Simulation summary

Crystal; Space group; Functional; Result
LuPb; No. 141; PET-OMat-S (machine-learned potential); volume 27.1 Å³/atom
CsRbWO4; I-4; DFT (PBEsol); electron effective mass 0.64 m_e